compound	space group	system	theory	step relaxation energy per period (unrelaxed minus relaxed) [meV]	total coordination deficit per step period relative to the terraces (r_cut = 2.92 Å)	translational period parallel to the ledge [Å]	height difference between adjacent terraces [Å]
Co	P63/mmc	step along [0001] on the (10-10) surface, unreconstructed, terrace ending in a close pair of planes, one layer high, from the vicinal (3-1-20) surface with terraces 6.1 Å wide, second lowest-energy edge termination in PBEsol, whose least coordinated atom is Co with 5 neighbours	DFT-PBEsol	128	5	3.96	2.13